{"formula": "CdHg3Se2Te2", "sg": "R3m", "case": "neutral Hg vacancy (next to 1 Se and 3 Te), 32-atom cell, from the pure elements", "xc": "r2SCAN", "remark": "doubtful", "defect formation enthalpy ΔH_f [eV]": 1.35}
{"formula": "Y4AsP2", "sg": "P2_1/m", "case": "neutral point defect P(As), 28-atom supercell, referenced to the pure elements", "xc": "rev-vdW-DF2", "remark": "doubtful: it includes the strain energy of another functional's geometry", "defect formation enthalpy ΔH_f [eV]": 0.01}
{"formula": "Al8P6AsSb", "sg": "Amm2", "case": "neutral Al vacancy (next to 1 As and 3 P), 32-atom cell, from the pure elements", "xc": "LDA", "remark": "doubtful: it includes the strain energy of another functional's geometry", "defect formation enthalpy ΔH_f [eV]": 4.55}
{"formula": "ordered TiPtS0.5Se3.5", "sg": "P3m1", "case": "neutral point defect Vac(Pt) (site 2 of 2), 36-atom supercell, referenced to the pure elements", "xc": "r2SCAN+SOC", "remark": "doubtful: it includes the strain energy of another functional's geometry", "defect formation enthalpy ΔH_f [eV]": 3.38}
{"formula": "Zn2Cd3MgO6", "sg": "Pm", "case": "neutral point defect Vac(O) (site 3 of 6), 24-atom supercell, referenced to the pure elements", "xc": "SCAN+rVV10", "remark": "doubtful: it includes the strain energy of another functional's geometry", "defect formation enthalpy ΔH_f [eV]": 2.91}
{"formula": "ordered GaSe0.75S0.25", "sg": "C2/m", "case": "neutral point defect Se(S), 32-atom supercell, referenced to the pure elements", "xc": "rVV10", "defect formation enthalpy ΔH_f [eV]": 0.36}
{"formula": "AgRbSiF6", "sg": "P312", "case": "neutral point defect F(i), 27-atom supercell, referenced to the pure elements", "xc": "AM05", "remark": "doubtful: it includes the strain energy of another functional's geometry", "defect formation enthalpy ΔH_f [eV]": -1.13}
{"formula": "InCu2Ca", "sg": "Pmma", "case": "neutral point defect Vac(Ca), 32-atom supercell, referenced to the pure elements", "xc": "r2SCAN", "defect formation enthalpy ΔH_f [eV]": 2.31}
{"formula": "Tl2MgSiTe4", "sg": "I-42m", "case": "neutral point defect Vac(Si), 32-atom supercell, referenced to the pure elements", "xc": "AM05", "remark": "doubtful: it includes the strain energy of another functional's geometry", "defect formation enthalpy ΔH_f [eV]": 2.29}
{"formula": "Zr11Y", "sg": "P6/mmm", "case": "neutral point defect Vac(Zr) (next to 2 Y and 10 Zr), 36-atom host supercell, Zr-rich regime", "xc": "PET-MAD-S 1.6 (machine-learned potential)", "defect formation enthalpy ΔH_f [eV]": 1.94}
{"formula": "CsI2Br", "sg": "Pnma", "case": "neutral point defect Vac(Br), 32-atom supercell, referenced to the pure elements", "xc": "PBEsol", "defect formation enthalpy ΔH_f [eV]": 1.51}
{"formula": "Tl2LaRbI6", "sg": "R3", "case": "neutral point defect La(Tl) (site 1 of 2), 30-atom supercell, referenced to the pure elements", "xc": "PBEsol", "defect formation enthalpy ΔH_f [eV]": -0.11}